DFT results

MS-PBEl predicts that Ir4GeSi (space group P4/mmm) has a density of states within about 0.2 eV of the Fermi level of 0.845 states/eV per atom.
GGA-PBEsol gives Zr$_2$Au$_4$ZnAl (space group P$\bar{3}$m1, trigonal) a volume of 18.0 Å³ per atom.
GGA-PBEsol predicts that B3PSb2 (space group P3m1) has a lowest optical phonon at the zone centre (negative if imaginary) of 59.81 cm⁻¹.
r²SCAN gives Sr$_5$MgSe$_5$S (space group Cm, monoclinic) a static dielectric constant of 18.2.
r²SCAN predicts that V2TaSn (space group Cmcm) (-0.75% biaxial strain in the (001) plane) has a lattice constant a of 6.059 Å, a lattice constant b of 9.294 Å, a lattice constant c of 4.562 Å, a density of 10.38 g/cm³, a mean distance to the nearest neighbour of 2.653 Å and a shortest distance from Ta to its first shell of neighbours of 2.624 Å.
rVV10 predicts that Hf$_3$Se$_2$ (space group I4/mmm, tetragonal) has a bulk modulus of 63 GPa.
As measured, Mo2N (phase not stated) has a formation enthalpy of -19.5 kcal/mol, or -0.282 eV/atom (298.15 K, combustion calorimetry). LDA predicts that Mo$_2$N (dimolybdenum nitride) (space group P6$_3$/mmc, hexagonal) has a formation energy of -0.58 eV per atom.
r²SCAN gives CsI$_2$ (space group C2/m, monoclinic) (+2.25% shear strain between [010] and [100]) an energy relative to the unstrained cell of 0.209 meV/atom and a shear stress of 0.053 GPa.
GGA-PBEsol gives BaRa2PbF8 (space group P4/mmm) a bulk modulus of 62 GPa.
r²SCAN predicts that Hf$_2$CO (space group P4/nmm, tetragonal) has a volume of 12.1 Å³ per atom.
r²SCAN gives CGe$_3$Si (space group Imm2, orthorhombic) a density of states within about 0.2 eV of the Fermi level of 0.043 states/eV per atom.
HSE06 predicts that K$_2$NaI$_3$ (space group Immm, orthorhombic) has a volume of 41.7 Å³ per atom.
r²SCAN gives KCuS (space group Pnma, orthorhombic) a lattice constant a of 10.77 Å, a lattice constant b of 5.243 Å, a lattice constant c of 6.247 Å, a density of 2.536 g/cm³ and a mean distance to the nearest neighbour of 2.479 Å.
r²SCAN predicts that Bi$_3$Sb$_2$Te (space group P$\bar{3}$m1, trigonal) has a volume of 32.6 Å³ per atom.
r²SCAN predicts that Cs2SrZn2Se2S2 (space group C2/m) has a hole mass (harmonic mean over directions) of 0.792 m_e, a highest zone-centre vibration of the computed cell of 314.2 cm⁻¹ and an energy of mixing from Cs2SrZn2Se4 and Cs2SrZn2S4 in the C2/m structure of -6.813 meV/atom.
SCAN gives NaLaTi$_2$O$_6$ (sodium lanthanum titanate) (space group C2/m, monoclinic) (remark: doubtful: it includes the strain energy of another functional's geometry) a formation energy of -3.31 eV per atom.
PET-MAD-S 1.6 (machine-learned potential) gives WCu$_4$ (space group I4/mmm, tetragonal) (remark: without LO-TO splitting) a highest zone-center phonon frequency of 240 cm⁻¹.
rVV10 gives TiTe2 (space group R3m) a density of states within about 0.2 eV of the Fermi level of 0.741 states/eV per atom and a mean Fermi velocity of 1.935 10⁵ m/s.
GGA-PBEsol predicts that In2GaAl3P6 (space group C222) has a bulk modulus of 79 GPa.
HSE06 gives K$_3$RbAg$_2$Sb$_2$ (space group Pm, monoclinic) a calculated smallest direct gap of 1.896 eV.
LDA gives Al$_5$Zn (space group P$\bar{6}$m2, hexagonal) a density of states within about 0.2 eV of the Fermi level of 0.354 states/eV per atom.
GGA-PBEsol predicts that Ba$_2$ZnAl (space group P4/mmm, tetragonal) has an elastic constant C13 of 18.50 GPa, an elastic constant C33 of 38.33 GPa, an elastic constant C44 of 24.06 GPa, a Drude plasma energy (mean over directions) of 3.766 eV, a Drude plasma energy (in the basal plane) of 3.520 eV and a Drude plasma energy (along c) of 4.216 eV.
GGA-PBEsol gives KLi$_3$AgNBr$_2$ (space group R3m, rhombohedral) a volume of 19.5 Å³ per atom.
PET-OMAD-S (machine-learned potential) gives CsKLi$_2$Te$_2$ (space group P$\bar{3}$m1, trigonal) a volume of 32.1 Å³ per atom.